First-principles data

formula	symmetry	method	result
orthorhombic thulium orthoferrite	-	r²SCAN+U	mean atoms-in-molecules (AIM) charge on Tm 2.20 e; mean atoms-in-molecules (AIM) charge on Fe 1.89 e; mean atoms-in-molecules (AIM) charge on O -1.37 e
mullite-type Al4Bi2O9	-	DFT (r2SCAN)	mean atoms-in-molecules (AIM) charge on Bi 1.94 e; mean atoms-in-molecules (AIM) charge on Al 2.58 e; mean atoms-in-molecules (AIM) charge on O -1.58 e
Mo2TaTe2Se4	P3m1, No. 156	r²SCAN+rVV10	mean atoms-in-molecules (AIM) charge on Ta 1.06 e; mean atoms-in-molecules (AIM) charge on Mo 1.09 e; mean atoms-in-molecules (AIM) charge on Te -0.52 e; mean atoms-in-molecules (AIM) charge on Se -0.55 e
ZrK2As2S6	P-3, No. 147	r²SCAN+rVV10	mean atoms-in-molecules (AIM) charge on K 0.83 e; mean atoms-in-molecules (AIM) charge on Zr 2.22 e; mean atoms-in-molecules (AIM) charge on As 0.85 e; mean atoms-in-molecules (AIM) charge on S -0.93 e